Calculated properties

loss of the CH2C(CH)CH2 ligand from adsorbed Ru(CH2C(CH)CH2)(CO)3, giving Ru(CO)3* + CH2C(CH)CH2*, on Ru(10-15) | optB88-vdW//rev-vdW-DF2 (remark: this method puts whole depositions too far uphill) | reaction energy (each species adsorbed separately) -0.38 eV
dissociation of adsorbed SiHI2 into adsorbed SiI2 and H on Mo(111) | optB88-vdW//rev-vdW-DF2 (remark: not checked against measurements) | reaction energy (each species adsorbed separately) -0.42 eV
non-crystalline SiO2 with 4.1 surface OH groups per square nanometer, reaction O-H* + hexyne → O-(hexyne·H)* (hexyne = 3-hexyne), A = 1.45 nm² per cell | ωB97M-V//r2SCAN+rVV10 (remark: not checked against measurements; one patch of a glass that a learned potential made; the slab has a lower form) | reaction energy (from the separated reactants to the adsorbed products, with the surface annealed) -1.49 eV